Computed values

| Formula | Symmetry | Case | Method | Remark | Result |
|---|---|---|---|---|---|
| Au₂Sb₅Se₆Si | P1, no. 1 | pair in the middle configuration | HSE06 | - | N(E) within ~0.4 eV of E_F 0.247 states/eV per atom |
| Al₃PdSc₃Si₂ | P31m, no. 157 | Sn_Si, 1 out of 6 | r²SCAN+rVV10 | doubtful: the average over energy may be far from the value at the Fermi level itself, and can even change the other way | N(E) within ~0.4 eV of E_F 0.403 states/eV per atom |
| Te₄TiZr | P2/m, no. 10 | - | v2-sregTM | - | N(E) within ~0.4 eV of E_F 0.428 states/eV per atom |
| Ga₅Mg₆N | R3̄c, no. 167 | neutral Ga_Mg, 24 atoms per supercell | r2SCAN | - | N(E) within ~0.4 eV of E_F 0.270 states/eV per atom |
| As₂GaIn₅N₄ | Cm, no. 8 | neutral Liᵢ, 24 atoms per supercell | MS1 | - | N(E) within ~0.4 eV of E_F 0.093 states/eV per atom |
| Au₄Hf₃ | I4/mmm, no. 139 | - | OFR2 | - | N(E) within ~0.4 eV of E_F 0.429 states/eV per atom |
| Co₆IrTa | P4/mmm, no. 123 | - | r2SCAN | - | N(E) within ~0.4 eV of E_F 0.857 states/eV per atom; electron spin polarization in an energy window around E_F -53.07 %; highest spin moment of any atom 1.853 Bohr magnetons |
| In6Al7 | R-3m | Pb substituting for In (16-fold site), 1 in 24 | HSE06 | doubtful | N(E) within ~0.4 eV of E_F 0.376 states/eV per atom |
| Nb₃Si₂ | P4/mbm, no. 127 | Zn_Nb (6-fold site), 1 out of 18 | r²SCAN+SOC | - | N(E) within ~0.4 eV of E_F 0.473 states/eV per atom |
| AgMg₅Rh | P4/mmm, no. 123 | Au_Ag, 1 out of 4 | r2SCAN | - | N(E) within ~0.4 eV of E_F 0.385 states/eV per atom |
| C₆HfN₂V₄Zr₃ | Pm, no. 6 | - | r²SCAN+SOC | doubtful: the cells may differ in a second way, such as a distortion that only some of them made, so their differences needn't come from the stated change | N(E) within ~0.4 eV of E_F 0.400 states/eV per atom |
| Au₅Sn | R32, no. 155 | Co_Sn, 1 out of 4 | LDA | doubtful | N(E) within ~0.4 eV of E_F 0.473 states/eV per atom |
| O₆RuTeTl | P312, no. 149 | neutral Oᵢ, 27 atoms per supercell | r2SCAN | - | N(E) within ~0.4 eV of E_F 0.236 states/eV per atom; electron spin polarization in an energy window around E_F -27.47 %; total spin moment per cell 3.573 Bohr magnetons; highest spin moment of any atom 1.532 Bohr magnetons |
| Ni₂Si₃V | P4̄m2, no. 115 | neutral Si_V, 24 atoms per supercell | r2SCAN | - | N(E) within ~0.4 eV of E_F 0.423 states/eV per atom; electron spin polarization in an energy window around E_F 37.53 %; total spin moment per cell 2.561 Bohr magnetons; highest spin moment of any atom 1.394 Bohr magnetons |
| GeScZn₂ | P4/mmm, no. 123 | - | r²SCAN+rVV10 | - | N(E) within ~0.4 eV of E_F 0.278 states/eV per atom |
| Ga₂In₂S₃Se₃ | C2, no. 5 | neutral In_Ga, 30 atoms per supercell | PBEsol | - | N(E) within ~0.4 eV of E_F 0.233 states/eV per atom |
| As₃Co₃NiS₅ | R3, no. 146 | neutral Va_S (site 2 of 3), 24 atoms per supercell | PBEsol | - | N(E) within ~0.4 eV of E_F 0.411 states/eV per atom |
| ScHfTi2Sb2 | I4mm | - | HISS | - | N(E) within ~0.4 eV of E_F 0.582 states/eV per atom |
| Mo₂NbReS₈ | Pmm2, no. 25 | neutral Moᵢ, 24 atoms per supercell | r²SCAN+D3(BJ) | doubtful: the cells may differ in a second way, such as a distortion that only some of them made, so their differences needn't come from the stated change | N(E) within ~0.4 eV of E_F 0.310 states/eV per atom |
| Mo₄NbSSe₉ | Cm, no. 8 | - | r²SCAN+D3(BJ) | - | N(E) within ~0.4 eV of E_F 0.341 states/eV per atom |
| Zr2TiGa2 | C2/m | Mo substituting for Ti, 1 in 7 | HSE12 | - | N(E) within ~0.4 eV of E_F 0.573 states/eV per atom |
| Ba2SnGe | P21/m | neutral Ge vacancy, 32-atom cell | HSE06 | - | N(E) within ~0.4 eV of E_F 0.378 states/eV per atom |
| Al₄CuRuW₂ | Pmm2, no. 25 | Zn_Al (next to 6 Al, 2 Cu and 4 W), 1 out of 16 | TM | doubtful: the cells may differ in a second way, such as a distortion that only some of them made, so their differences needn't come from the stated change | N(E) within ~0.4 eV of E_F 0.521 states/eV per atom |
| Pt3SeS3Te2 | P3m1 | neutral Te vacancy (site 2 of 2), 36-atom cell | r²SCAN+D3(BJ) | - | N(E) within ~0.4 eV of E_F 0.283 states/eV per atom |